We ran DD-r2SCANH with spin-orbit coupling on Rb2NaRhF6 (rubidium sodium rhodium fluoride) (Fm-3m) and found that its excess of the least direct gap over the band gap by DD-r2SCANH is 0.00 eV.
When PtCd4 (Im-3m) is calculated with r2SCAN, the volume is 24.1 Å³/atom.
We ran r2SCAN+U on BaLaCuFeO5 (Pmm2) and found that its density is 6.54 g/cm³ and its energy above competing phases is 29 meV/atom.
We ran r2SCAN on Li2BaTiO4 (lithium barium titanium oxide) (Ama2) and found that its volume is 13.3 Å³/atom.